First-principles data

Within r²SCAN+D3(BJ), the Mg_Sb defect (next to 6 Se) in ScSbSe2Te (P1) (1-in-6 replacement) (remark: doubtful: it includes the strain energy of another functional's geometry) is found to have a ΔE_sub of -2.00 eV. The (100) surface of BaPdSi3 (I4mm) (4.4 Å film) was studied in GGA-PBEsol, where its specific surface energy equals 0.94 J m-2. A (101)-oriented slab of Sc3Ru2Pt (film thickness ~12 Å, {310}-oriented with respect to the parent cubic axes, Fe in place of the outermost Ru) was studied in HSE, where its magnetic moment equals 0.23 μB/atom. The Si_Ga defect in Ti6Ga2C (Fm-3m) (1-in-8 replacement) was studied in optPBE-vdW (remark: doubtful: the average over energy may be far from the value at the Fermi level itself, and can even change the other way), where its spin polarisation in the vicinity of the Fermi level equals -0.92 %. Mo3Ti2S5Se5 (Cm) was studied in rVV10, where its volume per atom equals 20.7 Å³ per atom. Within r²SCAN, RbAuS2 (P4/mbm) is found to have a VRH shear modulus G of 14.19 GPa, a Young's modulus (Voigt–Reuss–Hill average) of 36.39 GPa, a c11 of 37.26 GPa, a c12 of 15.52 GPa, a c13 of 13.46 GPa and a c33 of 117.8 GPa. Within HSE, Ba4AlInSn2As2 (Pm) (remark: doubtful: it includes the strain energy of another functional's geometry) is found to have a Ba2AlSnAs–Ba2InSnAs mixing energy (P21/m endmembers as reference) of 3.870 meV per atom. The Sb_i^0 defect in In2Ga3AlSb6 (Pm) (pure-element reservoirs, 24-atom supercell) was studied in HSE (remark: doubtful: it includes the strain energy of another functional's geometry), where its formation energy E_f equals 3.45 eV. Within TM, Ba3Au (Cmcm) is found to have a density of electronic states g(E) within roughly 0.2 eV on either side of the Fermi level of 1.316 states/eV per atom. Within HSEsol, BSi2P (I-42d) is found to have a theoretical largest energy gap near the Fermi level of 0.887 eV and a theoretical ε(lowest unoccupied) − ε(highest occupied) of 0.887 eV. SnGeSe3 (P2_1/c) was studied in HSE (remark: doubtful: it includes the strain energy of another functional's geometry), where its formation energy per atom equals -0.36 eV atom⁻¹. Within r²SCAN+rVV10, YbNi2P2(100) (I4/mmm) (11.5 Å thick) (remark: doubtful) is found to have a density of electronic states g(E) within roughly 0.2 eV on either side of the Fermi level of 1.046 states/eV per atom.